With r2SCAN, we obtain for a Zn atom (bonded to 4 O; 2.54 Å from the defect) at an O vacancy (charge +2; the missing O was bonded to 1 In and 3 Zn; nearest metals In at 2.3 Å, Zn at 2.4 Å, Zn at 2.5 Å, Zn at 2.7 Å and Zn at 3.3 Å) in amorphous In-Zn-O with In:Zn = 1:2 (remark: not checked against measurements; a learned potential made the glass; without the cell's charged background, about 0.2 eV higher per unit of positive charge; with the core hole its sign may differ) a Zn 1s BE shift (initial state only) vs. mean Zn BE of the defect-free film of 0.48 eV and a defect-induced initial-state shift in the Zn 1s binding energy of the same atom of 0.41 eV.

With DLPNO-CCSD(T)/CBS//B3LYP-D4 plus ωB97M-V/SMD solvation with no outer waters and a literature proton hydration energy, we obtain for the aqueous equilibrium HBr ⇌ Br⁻ + H⁺ (remark: the same calculation in ωB97M-V/SMD missed its lab check; the method's mean absolute error on like measurements is 3.2 log units) a pKa value at 25 °C of -3.2.

With PBEsol, we obtain for polar o-ZrO₂ with 12.5% of the cations replaced by Gd and 3.12% of the O sites left vacant as compensation (film orientation (001), biaxial strain 0%, alloy model: one Zr₂₈Gd₄O₆₂ SQS, domain state: single, tensor axes: 1 = long axis, 3 = P direction from the fluorite reference) (remark: not checked against measurements; a more distorted form of the stress-free polar phase is lower) a C44 of 66 GPa, a C55 of 63 GPa and a C66 of 93 GPa.

Calculations on anatase-type TiO₂ with Te occupying 1 of the Ti sites in 16 formula units (zero applied stress) with r²SCAN+rVV10 (remark: this method missed its lab check; these methods wrongly put other TiO2 phases below rutile) yield a ΔE_tot w.r.t. the rutile-type phase of 26.0 meV per formula unit.

Calculations on a Fe atom occupying a Ga lattice site (Fe_Ga) in β-Ga₂O₃ (space group C2/m) (1×10²⁰ cm⁻³ neutral defects on octahedrally coordinated Ga sites, 5 unpaired spins each) with r²SCAN + T-matrix and Boltzmann transport (remark: this method missed its lab check; leaves out scattering by the defect's spin or reorientation; the change in the bonds probably reaches beyond the atoms calculated; the longest shear waves are probably too slow) yield an average inverse relaxation time for phonon-defect scattering at 1 THz (mass term only) of 0.0031 ns⁻¹.

Calculations on gaseous WCl4 with PBE0-D3(BJ) yield a W-Cl bond length (central atom to ligand) of 2.237 Å, an intrinsic atomic orbital charge on the central W of 1.14 e and a net atomic charge of the central tungsten atom by Bader partitioning of 1.99 e.

With rev-vdW-DF2, we obtain for acetone adsorbed on TiN(111), with a full layer of NH in the places of the next N (not dissociated, surface concentration 1.08E14 cm-2) (remark: not checked against measurements; an idealized termination) an E_ads (negative for stable adsorption) of -0.36 eV.

With r2SCAN, we obtain for wurtzite Al0.67Sc0.33N with La on 16.7% of the cation sites (stress-free, one quasi-random Al24Sc16La8N48 cell) (remark: not checked against measurements) an a-axis lattice parameter of 3.423 Å and a unit-cell parameter c of 5.174 Å.

Calculations on the etch step (*O)SiF3 + HF(g) → *OH + SiF4(g) (HF breaking the last Si-O back bond; once the site has reacted with 2 HF) on α-cristobalite SiO₂(101) with 4.9 single Si-OH groups per nm² (A = 1.63 nm² per surface cell) with r²SCAN+rVV10 yield a difference in zero-point energy between the transition state and the adsorbed state (TS minus adsorbed) of -0.09 eV, a ZPE correction to ETS (referenced to separated reactants) of -0.01 eV, a zero-point correction to the adsorption energy before reaction of 0.09 eV and a reaction ZPE change, ΔZPE_rxn (separated products minus separated reactants) of 0.08 eV.

Calculations on a Fe atom occupying an Al lattice site (Fe_Al) in Al₇InN₈ (space group Cm) (ordered-alloy cell, site 2a, N coordination number 4, mean interatomic distance to these N atoms 1.91 Å) with DD-RSH-CAM (remark: this method missed its lab check) yield a highest stable charge state of 1 e and a minimum stable charge q_min of -1 e.

With transition-state theory on rev-vdW-DF2//r²SCAN+rVV10, we obtain for the reaction [C4H7O2]* + Ru(tmm)(CO)3 → [C4H7O2]Ru(tmm)(CO)2* + CO (Ru(tmm)(CO)3 = tricarbonyl(trimethylenemethane)ruthenium) at a full inhibitor layer of butanoic acid (bound by nPrCOOH + NH2* → C4H7O2* + NH3; 4.3 per nm²) on amorphous Si₃N₄ film surface with NH₂ and NH site densities of 4.3 and 4.3 nm⁻², respectively (A = 1.16 nm², P = 10 Pa) (remark: not checked against measurements; its edge-sharing tetrahedra may be unusually reactive; one patch of a glass that a learned potential made; the slab has a lower form; with estimated vibrations) a log10 of the net rate per site in s⁻¹ at 150 °C, ignoring competing reactions of -23.4, a log10 of the net rate per site in s⁻¹ at 250 °C, ignoring competing reactions of -19.0 and a log10 of the net rate per site in s⁻¹ at 350 °C, ignoring competing reactions of -16.0.

Calculations on the gas-phase dissociative ionization e⁻ + P(OEt)3 → P(OEt)2 + OEt⁺ (rearranged) + 2 e⁻ with ωB97M-V//ωB97X-D3(BJ) (remark: not checked against measurements) yield a minimum energy thermochemically required for the reaction at 0 K of 10.21 eV.